Calculated properties

When Ag2AuSn intermetallic (space group Pmm2) is calculated with SevenNet-0 (machine-learned potential), the softest optical mode frequency at q = 0 (negative if unstable) is 29.41 cm-1.